Computed values

R-type MoSi2N4 bilayer with AbBcBbA BcCaCcB stacking, biaxial strain ε = +4%, site order: bottom to top, uppercase = anion
functional: r²SCAN+rVV10
remark: not checked against measurements
valence band maximum relative to the vacuum above (at Γ): -4.996 eV
share of the valence band maximum on layer 1 from the bottom: 97 %
share of the valence band maximum on layer 2 from the bottom: 3 %
conduction band minimum relative to the vacuum above (at K): -4.109 eV
share of the conduction band minimum on layer 1 from the bottom: 0.00 %
share of the conduction band minimum on layer 2 from the bottom: 100 %

GaN, pair made of the Ga vacancy and a Be atom occupying a Ga lattice site, charge -2, spin 1, about C1 symmetry, nucleus: Ga with 4 N at 1.92 to 1.99 Å, 3.74 Å from the atom with the most spin
functional: DD-PBE0 on HSE06 geometries
remark: the isotropic part lacks core polarization
isotropic ⁶⁹Ga hyperfine coupling a: -46.5 MHz
axial ⁶⁹Ga hyperfine coupling b (A∥ = a + 2b): 0.36 MHz

Zn4SeS3 (P-43m), P at an interstitial site, ordered alloy
functional: HSE06
remark: a lower state may be missing; this method missed its lab check on levels
zero phonon line (electron capture at charge +1): 1.86 eV
relaxation energy (electron capture at charge +1): 2.01 eV

one additional S atom incorporated in an amorphous Ti37Al27C36 matrix, in one cell, at the highest saddle of the easiest endless path, with nearby atoms Al 2.24, Al 2.25, Al 2.35, Ti 3.14, Ti 3.14, Ti 3.28 Å away
functional: r²SCAN
remark: a learned potential made the glass
Bader charge of S: -1.73 e
rough partial volume of S: 12.3 Å³
largest displacement of a host atom (one of Al): 1.26 Å

amorphous SiO2 with 1.4 free OH per nm², one impact of a neutral 25 eV H atom, incident along the normal, on a line that passes 0.34 Å from O 0.6 Å below the top and 1.46 Å from Si 1.2 Å below the top, slab at 0 K, at the moment of the greatest force on the projectile
functional: RPBE on r²SCAN geometries
remark: not checked against measurements; one trajectory, not a mean; a learned potential made the glass
potential energy (relative to the slab at rest and the projectile far away): 15.27 eV

gaseous NiMe2, name: dimethylnickel
functional: binary-encounter-Bethe (BEB) theory on G0W0 levels//ωB97X-D3(BJ)
remark: not checked against measurements; a ground state's spin is unsure
peak total electron-impact ionization cross section: 9.82 Å²
electron energy at the peak of the ionization cross section: 90 eV

interstitial hydrogen close to the interface between Al2O3 and Al0.25Ga0.75N(0001), 2.1 Å into a-Al2O3 from interface 2, N-face Al0.25Ga0.75N(000-1)/a-Al2O3, bonded to 1 O for q = +1, to 2 Al for q = -1, EF = VBM of Al0.25Ga0.75N, relative to H2 molecules
functional: HISS
remark: one site in one model; not checked against measurements
formation energy (charge +1): -2.24 eV
formation energy (charge 0): 2.58 eV

Si, pair made of O at an interstitial site and N at an interstitial site, net spin moment: 0 μB for charge +1, 1 μB for charge 0
functional: r²SCAN
remark: one charge is never the lowest (negative U); from an extrapolated curve; such values missed their lab check
relaxation energy (charge 0, from the geometry of charge +1): 0.27 eV

PtSSe(S-Pt-Se)/GaS in AbbA CaB stacking, PtSSe on top and its atoms listed from the bottom, stacking written from the bottom layer up, anion sites capitalized, lattice mismatch fully accommodated by strain
functional: HSE06 on r²SCAN+rVV10 geometries
remark: not checked against measurements
calculated band gap: 1.8 eV

gaseous BMe2(CH2tBu), name: dimethyl(neopentyl)borane
functional: binary-encounter-Bethe (BEB) theory on G0W0 levels//ωB97X-D3(BJ)
remark: not checked against measurements
total electron-impact ionization cross section at 12 eV: 0.381 Å²
total electron-impact ionization cross section at 15 eV: 2.59 Å²
total electron-impact ionization cross section at 20 eV: 8.15 Å²
total electron-impact ionization cross section at 30 eV: 16.1 Å²
total electron-impact ionization cross section at 50 eV: 22.3 Å²
total electron-impact ionization cross section at 70 eV: 23.4 Å²

dimer-reconstructed Ge(100)-(2×1) surface with each dimer atom capped by one H, etch step I(g) → I (on its neighbour Ge), with the surface's Ge-Ge (the named bond) parted, and Ge-H formed (the first reaction of I• near the Ge-Ge dimer bond of (*Ge)2(*GeH)GeI), A = 1.28 nm² per surface cell
functional: RPBE//r²SCAN+rVV10
remark: r2SCAN+rVV10 missed its lab check on barriers; a barrierless path may exist; another bond may react more easily; its electronic state is in doubt; semilocal DFT tends to lower or remove radicals' barriers
reverse barrier: 0.51 eV

Zr at the Σ3 (111)[1-10] symmetric tilt grain boundary in fcc Al, one solute atom per 0.83 nm²
functional: PBEsol
remark: only its sign in r2SCAN was checked against measurements; may depend on the cell's size
Rice-Wang change in the work of separation per solute atom (negative if embrittling) (solute at its most stable site on either fracture surface): 0.20 eV

interstitial H in amorphous In-W oxide (In:W = 14:1), 156-atom sample no. 2
functional: HISS
remark: a learned potential made the glass; not checked against measurements
transition level below conduction band (+1/-1, between each charge's most stable site, counting only the hydride at -1): -0.49 eV
transition level below conduction band (+1/-1, between each charge's most stable site): -0.36 eV

single cobalt adatom on rhodium (111) subjected to 1.5% in-plane biaxial compression
functional: transition-state theory on RPBE with PBEsol's prefactor
remark: not checked against measurements
rate per path of hopping in the easiest direction (25 °C): 1.2e+10 s⁻¹
rate per path of hopping in the easiest direction (100 °C): 3.6e+10 s⁻¹
rate per path of hopping in the easiest direction (250 °C): 1.2e+11 s⁻¹

the gas-phase ligand exchange SiH(CH3)2(N(CH3)2) + BH3 → SiH2(CH3)(N(CH3)2) + BH2CH3
functional: CCSD(T)//ωB97X-D3(BJ)
remark: not checked against measurements
reaction enthalpy at 298 K: -5.8 kJ/mol

reaction Ti(C6H6)2* → Ti(cyclo[CCHCHCHCHCH])(C6H6)* + H* on Si-terminated C54-TiSi2(111) precovered with 13.2 H per nm², lateral cell area: 1.82 nm²
functional: rev-vdW-DF2
remark: this method missed its lab check on clean surfaces' barriers; the layer has a lower arrangement that the search missed; the surface itself rearranges; counts from the reactant's rearranged layer; the search may have missed a lower arrangement of the layer; may include a further rebuilding of the surface; it binds differently on the clean surface
energy of the transition state less that on the clean surface, both relative to the gas: 0.63 eV

4H-SiC (P63mc), Mg on Si's site next to N on C's site, 4H polytype, charge +1, spin 1, on the hexagonal site of C and the quasi-cubic site of Si, about Cs symmetry, nucleus: C with 4 Si at 1.88 to 1.90 Å, 2.9 Å from the atom with the most spin, mean of 2 alike
functional: r²SCAN on HSE06 geometries
net spin on the atom (in its Voronoi cell): 0.060 electrons

AlN(10-10) with NH2 and H coadsorbed one per site on all first-layer Al and N atoms respectively, band of the wag of NH2 bonded to Al (mixed with the torsion of NH2 bonded to Al; 5 modes per cell) at the reacting site before the step N-H* + MoO2Cl2 → N-MoO2Cl* + HCl, A_cell = 0.9 nm²
functional: PBEsol
remark: not checked against measurements; less sure, as it couples to atoms that were held
infrared intensity (per cell, field normal to the surface): 8.0 km/mol

amorphous indium gallium zinc oxide with an atomic ratio of In:Ga:Zn = 1:4:1, O atom (bonded to 3 Ga; to 2 Ga without the defect; 3.47 Å from the defect) at an O vacancy (charge 0; the missing O was bonded to 3 Ga; nearest metals Ga at 1.4 Å, Ga at 1.7 Å, Ga at 2.0 Å, Ga at 3.3 Å and Ga at 3.7 Å)
functional: LAK on r²SCAN geometries
remark: such values missed their lab check; a learned potential made the glass; includes a lasting rearrangement of the glass
quadrupole coupling C_Q of ¹⁷O: 5.16 MHz

oxidation by aqueous HO2⁻ of the Si–H bond in silicon modeled as a SiH(SiH3)2–H cluster, extra explicit H2O: 6, etchant: 1 mol/L, reaction type: multistep oxidation
functional: LC-ωPBE-D3(BJ)/SMD//B3LYP-D4
remark: this method missed its lab check
Gibbs energy of the reactant complex relative to the separated reactants (25 °C): 20.3 kJ/mol
Gibbs energy of the first transition state relative to the separated reactants (Si-O forms, 25 °C): 48.9 kJ/mol
Gibbs energy of the intermediate relative to the separated reactants (adduct, 25 °C): 37.3 kJ/mol
Gibbs energy of the second transition state relative to the separated reactants (H-O forms, Si-H breaks and O-O breaks, 25 °C): 112.7 kJ/mol
Gibbs energy of the product complex relative to the separated reactants (25 °C): -401.8 kJ/mol

one Re atom on a free-standing 1H-MoSe2 sheet with a MoSe3 vacancy complex cut from the top side, three Se neighbours of the missing Mo being absent
functional: RPBE on r²SCAN+rVV10 geometries
remark: the same calculation in r2SCAN+rVV10 missed its lab check
binding energy (at its deepest site, against the free atom, positive if bound): 6.93 eV
energy relative to an adatom on the pristine sheet (at its deepest site): -6.36 eV

surface reaction AlH(CH3)2(a) → AlH(CH3)(a) + CH3(a) on Al-terminated Al3Ti(110) with F preadsorbed at 15.0 atoms nm⁻², lateral cell area: 1.4 nm²
functional: rev-vdW-DF2
remark: this method puts whole depositions too far uphill; the surface itself rearranges; an adsorbed state may be short-lived; the layer rearranges into a lower form than its reference; the layer has a lower arrangement that the search missed; may include a further rebuilding of the surface
reaction energy (each species adsorbed separately): -1.30 eV

amorphous In-Ga-Zn oxide (In:Ga:Zn = 2:1:1), In atom (bonded to 7 O; 3.49 Å from the defect) at an O vacancy with one H 2.2 Å away (charge -1; as H on metal; the missing O was bonded to 1 In and 2 Ga; the metals nearest to the vacant site are Ga at 1.0 Å, Ga at 1.8 Å, In at 2.7 Å, In at 3.0 Å and Zn at 3.4 Å)
functional: HSE06 on r²SCAN geometries
remark: such values missed their lab check, which had only other elements; a learned potential made the glass; metals trap two of the electrons, and in HSE06 such forms are almost never as stable as charge +1; the sign means little, as η is near 1
quadrupole coupling C_Q of ¹¹⁵In: -231 MHz

baddeleyite-type HfO2, pair made of the O vacancy and a W atom occupying a Hf lattice site, occupying the O(3 Hf, mean 2.08 Å) site, net magnetization 2 μB in charge state +2 and 1 μB in charge state +1, metastable configuration in charge states +2 and +1
functional: HSE06
remark: the host also self-traps holes; such barriers missed their lab check, and real ones can be far lower
classical capture barrier from the configuration-coordinate curves (hole capture at charge +1): 1.44 eV
Marcus capture barrier (hole capture at charge +1): 1.46 eV

Cl-decorated dangling bond on an As atom bonded to two Ga and one In near the interface between Al2O3 and the In0.5Ga0.5As(110) substrate, 1.0 Å deep in In0.5Ga0.5As from interface 2, the bottom (110) face of In0.5Ga0.5As in contact with Al2O3
functional: TASK
remark: one site in one model; a metastable level in HSE06; a lower structure may be missing; the passivant doesn't stay bonded at the defect; the defect moves or rebonds away from this site; the same calculation in HSE06 missed its lab check
transition level above valence band of In0.5Ga0.5As (-1/-2): 0.81 eV

2H-WSe2:Ti (P63/mmc, 12.5% W-site substitution, [Ti] = 2.0×10²¹ cm⁻³), bulk layered compound, periodic impurities in the neutral charge state, lattice vectors from r2SCAN+rVV10 before doping, SOC off
functional: HSE06 on r²SCAN+rVV10 geometries
remark: not checked against measurements
shift of the conduction band edge on doping (aligned at the host's cores): 0.138 eV
spectral weight kept by the conduction band edge: 94 %
share of the conduction band edge on Ti: 5.3 %

Y/V co-substituted rutile TiO2 (1 Y and 1 V per 16 f.u., each replacing one Ti), most stable arrangement identified, P1 cell fully relaxed at 0 GPa
functional: r²SCAN+rVV10
remark: not checked against measurements; the rutile cell can't hold a distortion that may lower it
share of O in the valence band edge: 0.97
share of V in the conduction band edge: 0.52
share of Ti in the conduction band edge: 0.35
share of O in the conduction band edge: 0.13

F_ad on Ir(100)
functional: detailed balance with unit sticking on r²SCAN+rVV10//rev-vdW-DF2
remark: the same calculation in rev-vdW-DF2 missed its lab check on binding energies
log10 of the desorption rate constant in s⁻¹ (200 °C): -25.8
log10 of the desorption rate constant in s⁻¹ (300 °C): -18.8
log10 of the desorption rate constant in s⁻¹ (400 °C): -13.8

reaction Ni(EtCp)2(g) + 2 SiH2Cl2(g) → NiSi2(s) + 2 cyclo[C(CHCH3)CHCHCHCH](g) + H2(g) + 4 HCl(g)
functional: ωB97M(2) with measured sublimation enthalpies and rev-vdW-DF2's formation energy of the solid
remark: the same calculation in ωB97M-V missed its lab check
reaction enthalpy at 298 K: 4.19 eV

CdTe, Ta atom occupying a Cd lattice site, net spin moment: 1 μB for charge +2, 2 μB for charge +1
functional: r²SCAN
mass-weighted displacement ΔQ between the charge states (+2/+1): 2.79 amu^½ Å
largest displacement of an atom between the charge states (+2/+1): 0.07 Å

LaCu2Si2 (I4/mmm), (111) single crystal, transport along [1-10], fully diffuse surface scattering (p = 0)
functional: r²SCAN + a Boltzmann size-effect model
remark: not checked against measurements; its bulk resistivity comes from a calculation that missed its lab check
thin-film resistivity at 295 K (5 nm thick): 25.4 μΩ cm
thin-film resistivity at 295 K (10 nm thick): 19.4 μΩ cm
thin-film resistivity at 295 K (20 nm thick): 16.2 μΩ cm

solid Ti(C12H14NO)2(NMe2)2 (C12H14NO has SMILES CC([O-])=CC(C)=Nc1ccc(C)cc1), molecular solid in P21/c, primitive cell of 4 formula units, assumed to pack like the corresponding hafnium compound
functional: rev-vdW-DF2
remark: this method missed its lab check on differences between like compounds; this functional's sublimation energies depend on the pseudopotentials
static sublimation energy (no vibrations): 157.8 kJ/mol
sublimation enthalpy at 298 K (estimated as the static energy minus 2RT): 152.8 kJ/mol
energy to separate the crystal into unrelaxed molecules: 167.3 kJ/mol
energy change of a free molecule on relaxing from its shape in the crystal: -9.6 kJ/mol